According to rev-vdW-DF2, the reaction CH3C* + O* → CH2C* + OH* on Mo(111) has a C-H distance in the transition state (breaking bond) of 1.40 Å, a H-O distance in the transition state (forming bond) of 1.25 Å, a magnitude of the transition state's imaginary frequency (rigid slab) of 1538 cm-1, a net Bader charge on the adsorbate in the transition state of -1.86 e and a zero-point correction to the forward barrier of -0.13 eV.
According to r²SCAN on HSE06 geometries, substitutional carbon on the aluminum site in corundum (aluminium oxide) (charge +3, spin 1, about C1 symmetry, nucleus: O with 3 Al at 1.88 to 2.00 Å, with the most spin, mean of 2 alike) (remark: in a test radical the isotropic part was over 25% off the all-electron value) has an isotropic ¹⁷O hyperfine coupling a of -43.3 MHz and an axial ¹⁷O hyperfine coupling b (A∥ = a + 2b) of -51.8 MHz.
At the r²SCAN (VASP) level, substitutional Te on the Al site at the (111) intrinsic stacking fault in aluminium (Al) in Fm$\bar{3}$m, #225 (remark: not checked against measurements) shows a segregation energy (on the site nearest the fault plane, negative if bound) of -0.162 eV.
According to r²SCAN+rVV10, gadolinium-doped HfO$_{2}$ in the polar Pca2_1 phase, Gd on 6.25% of cation sites with compensating V_O on 1.56% of O sites ((001) film at -1% biaxial strain, one quasi-random Hf30Gd2O63 cell, single domain, axis 1 the long one and 3 along the polarization as counted from fluorite) (remark: not checked against measurements) has a piezoelectric constant d33,f of a clamped film (along its normal) of -2.96 pm/V.
At the r²SCAN+rVV10 level, one HCl molecule in amorphous phase of SiO$_{2}$ (at one cell's lowest site, centred 3.03 Å from the nearest atom of the undisturbed glass, closest contact H to O 1.90 Å, at rest) (remark: a learned potential made the glass) shows a harmonic wavenumber of the guest with the glass held still (highest mode) of 2720 cm-1, a harmonic wavenumber of the guest with the glass held still (2nd highest mode) of 500 cm-1, a harmonic wavenumber of the guest with the glass held still (3rd highest mode) of 390 cm-1, a harmonic wavenumber of the guest with the glass held still (4th highest mode) of 140 cm-1, a harmonic wavenumber of the guest with the glass held still (5th highest mode) of 80 cm-1 and a harmonic wavenumber of the guest with the glass held still (6th highest mode) of 60 cm-1.
At the r2SCAN level, complex of one Hf atom on an Si site and one Si vacancy in dihafnium silicide (Hf$_{2}$Si) in I4/mcm, #140 (remark: not checked against measurements; a lower path may exist) shows a migration volume (in the basal plane) of 14.0 Å³, a Vineyard attempt frequency (in the basal plane) of 180 THz and a magnitude of the saddle's imaginary frequency (in the basal plane) of 4.7 THz.
According to r²SCAN+rVV10, the reaction B-N + H2 → B-H + H-N of one molecule with one B-N bond in amorphous SiBCN with 8 at.% H (Si$_{28}$B$_{24}$N$_{54}$C$_{8}$H$_{10}$ model) (lowest found in a search over such bonds) (remark: this method missed its lab check on reaction energies; the glass is a bond-switching model; this glass's gap and easiest reactions may be those of defects) has a reaction energy (from the free gas and the empty glass, negative if favourable) of -1.55 eV.
According to RPBE ΔSCF on r²SCAN+rVV10 geometries, a surface Rh atom (bonded to H and 9 Rh; level with the adsorbate-free surface's top heavy atom; one of 3 alike) beside the adsorbed product of the step N2H4 → NHNH2* + H* (N2H4 dissociates at a bond to H) on bare Rh(111) surface (coverage 1.01 per nm²) (remark: the product may have lower forms) has a core-level Rh 3d5/2 binding energy (from the Fermi level, calibrated to one measured line) of 306.82 eV and a core-level Rh 3d5/2 binding-energy shift (relative to the substrate's own line) of -0.40 eV.
According to transition-state theory on optB88-vdW//r²SCAN+rVV10, the reaction SiH3(NSi2H6) → SiH2(NSi2H6)* + H* at a full inhibitor layer of (dimethylamino)trimethylsilane (bound by SiMe3(NMe2) → SiC5H14N* + ½ H2; 2.0 per nm²) on bare W(110) (1.48 nm² cell, gas at 10 Pa) (remark: not checked against measurements; assumes that the H is carried off; the inhibitors move aside, over an unknown barrier; with estimated vibrations) has a log10 of the net rate per site in s⁻¹, ignoring competing reactions (150 °C) of 4.4, a log10 of the net rate per site in s⁻¹, ignoring competing reactions (250 °C) of 4.3 and a log10 of the net rate per site in s⁻¹, ignoring competing reactions (350 °C) of 4.3.
According to optB88-vdW//r²SCAN+rVV10, the reaction [C4H9O3P]H* + Hf(NMe2)4 → [C4H9O3P]Hf(NMe2)3* + HNMe2 (Hf(NMe2)4 = tetrakis(dimethylamido)hafnium) at a full inhibitor layer of butylphosphonic acid (bound by BuPO3H2 → PC4H10O3* + ½ H2; 5.4 per nm²) on pristine Cu(111) (1.48 nm² cell) (remark: not checked against measurements; from a constrained structure, not a true saddle) has a transition-state energy (relative to the separated reactants) of 1.81 eV and an activation barrier (from the adsorbed state) of 2.56 eV.
According to HSE06, substitutional strontium on the gallium site in monoclinic gallia (in its lowest form at each charge) (remark: not checked against measurements) has a change in formation energy at a hydrostatic volume change of -1.5% (charge -1, Fermi level at the valence band top) of 308 meV, a change in formation energy at a hydrostatic volume change of +1.5% (charge -1, Fermi level at the valence band top) of -305 meV, a change in formation energy at -2% biaxial strain in the (001) plane (charge -1, Fermi level at the valence band top) of 637 meV, a change in formation energy at +2% biaxial strain in the (001) plane (charge -1, Fermi level at the valence band top) of -773 meV, a change in formation energy at -1% strain under uniaxial stress along [100] (charge -1, Fermi level at the valence band top) of 68 meV and a change in formation energy at +1% strain under uniaxial stress along [100] (charge -1, Fermi level at the valence band top) of -71 meV.
At the RPBE//rev-vdW-DF2 level, the reaction Co(iPr-amd)2* → Co(CH3CH(CH3)NC(CH2)NCH(CH3)CH3)(iPr-amd)* + H* on Si-terminated CoSi2(111) (iPr-amd: N,N'-diisopropylacetamidinate) (remark: this method puts whole depositions too far uphill; may be bound too weakly, as this method favours another spin) shows a reaction energy (each species adsorbed separately) of -0.44 eV.
According to PBE0-D3(BJ)//ωB97X-D3(BJ), the gas-phase dissociative electron attachment e⁻ + RhMe(CO)2 → RhMe(CO)⁻ + CO (remark: not checked against measurements) has a thermochemical threshold energy at 0 K of 0.29 eV.
At the CCSD(T)//ωB97X-D3(BJ) level, the gas-phase dissociative ionization e⁻ + InMe(OH2) → InMe⁺ + H2O + 2 e⁻ (remark: not checked against measurements) shows a thermochemical threshold energy at 0 K of 7.64 eV.
According to r²SCAN+rVV10, an isolated Co adatom on Pt(111) (remark: this method missed its lab check on barriers) has a hopping diffusion barrier in the easiest direction of 0.159 eV.
At the r2SCAN level, a Zn atom (neighbours O at 1.89, 1.90 and 1.97 Å; H at 1.84 Å; nearest metal Zn at 2.80 Å; 1.84 Å from the defect) at an O vacancy holding two H (charge +2; as one H on metal and a hydroxyl; the missing O was bonded to 1 In and 3 Zn; nearest metals Zn at 1.9 Å, In at 1.9 Å, Zn at 2.0 Å, Zn at 3.1 Å and Zn at 3.2 Å) in low-density a-InGaZnO$_{4}$ (ρ = 4.75 g/cm³) (remark: not checked against measurements; a learned potential made the glass; without the cell's charged background, about 0.2 eV higher per unit of positive charge; with the core hole its sign may differ) shows an initial-state Zn 1s binding-energy shift (relative to its element's mean in the defect-free film) of 0.37 eV and an initial-state Zn 1s binding-energy shift (relative to the same atom without the defect) of 0.78 eV.